Crystal & Space group & Functional & RI (long-wavelength limit) & ion-clamped dielectric constant & Optical constant n at 589 nm & Long-wavelength Δn & Birefringence value (Δn) at λ = 589 nm & Direct-transition absorption onset at α = 1 × 10⁴ cm⁻¹ [eV] \\
\hline
orthorhombic Sr$_2$SnS$_3$ & Immm, orthorhombic & r2SCAN+rVV10 shifted to the HSE06 gap & 2.69 & 7.23 & 3.65 & 0.505 & 2.294 & 2.19 \\